DFT results

Compound & Space group & System & Functional & Theoretical VBM–CBM gap [eV] \\
\hline
ordered Sc$_{0.5}$In$_{0.5}$N & R$\bar{3}$m, rhombohedral & +3.6% (0001) biaxial strain & r²SCAN0 & 3.90 \\